Calculated properties

Mo2WTe6, sheet; DFT-LDA; electron affinity: 3.9 eV
ZnGeN2 [P21/c], (010) surface, 9.6 Å film; RPBE; electron affinity: 4.0 eV